First-principles data

According to DFT (LDA), Mg2La4TlGaN2 (space group I4/mmm) (remark: doubtful: it includes the strain energy of another functional's geometry) has a MgLa2TlN–MgLa2GaN mixing energy (P4/mmm endmembers as reference) of 3.942 meV/atom.